Stillinger-Weber (force field) predicts that CdZnS2 (space group P3m1) has a volume of 22.2 Å^3/atom. PBEsol predicts that a sheet of SnNb2S6 (remark: doubtful) has a density of electronic states g(E) within roughly 0.2 eV on either side of the Fermi level of 0.243 states/eV per atom. PBEsol gives SrTiO3 (space group P4mm) an energy difference ΔE with respect to the Pm-3m phase of -0.09 meV atom⁻¹. PBE predicts that ScSbSeTe2 (space group R3m) (remark: doubtful: it includes the strain energy of another functional's geometry) has a ΔEf of -0.75 eV atom⁻¹. LDA gives PbVCSn (space group P3m1) a volume of 19.8 Å^3/atom. HSE06@PBE predicts that SnHfO4 (space group P-42_1m) (+3% [110] uniaxial strain, lateral dimensions fixed) has a theoretical direct gap Eg,dir of 4.140 eV. r²SCAN predicts that CoNi4Si10 (space group I4/m) (+1% equibiaxial strain in (001)) has a volume of 12.9 Å^3/atom. PBEsol predicts that Pb2CoZnS4 (space group P4/mmm) (at 3 GPa) has a net magnetic moment μ of 0.20 μ_B/atom.